Simulation summary

Ga2PtNiLa (space group P4/nmm)
functional: r2SCAN meta-GGA
states at the Fermi level: 0.57 per eV per atom

MnPd5Sn (space group P4/mmm)
functional: r2SCAN meta-GGA
states at the Fermi level: 0.41 per eV per atom

Zn2Ni3Zr (space group P-3m1)
functional: r2SCAN meta-GGA
states at the Fermi level: 0.53 per eV per atom

V4CuS8 (space group F-43m)
functional: r2SCAN meta-GGA
states at the Fermi level: 0.67 per eV per atom

Au6MgY (space group C2/m)
functional: r2SCAN meta-GGA
states at the Fermi level: 0.33 per eV per atom

G-phase Fe16Nb6Si7
functional: r2SCAN meta-GGA
states at the Fermi level: 0.60 per eV per atom

AuAgTeS3 (space group P2_1/m)
functional: r2SCAN meta-GGA
states at the Fermi level: 0.012 per eV per atom

Sc8NSe3S3 (space group R-3m)
functional: r2SCAN meta-GGA
states at the Fermi level: 0.40 per eV per atom